First-principles data

formula, symmetry, theory, formation energy [eV/atom]
molybdenum boride (Mo5B3), I4/mcm, r²SCAN, -0.37
L11 PtCu, -, r2SCAN+rVV10, -0.18
Ba-Pd-Bi compound BaPd2Bi, Pnma, r²SCAN, -0.66
zinc blende BSb, -, r²SCAN, 0.30
GaMoF6, R-3, r2SCAN+U, -2.86
Ba2TiOF6, Cc, r2SCAN+U+rVV10, -3.90
HgGeTeO6, P312, HSE06, -1.06
lead niobium oxide (PbNb2O6), C2/c, HSE06, -2.44
silver cadmium gallium telluride (AgCdGaTe3), Cc, r2SCAN+rVV10, -0.36
Cu2BeSiTe4, I-4, r2SCAN+rVV10, -0.19
Cu2HgSiTe3Se, Cm, r2SCAN+rVV10, -0.17
scandium zirconium nitride (Sc3ZrN3), C2/m, r²SCAN, -1.82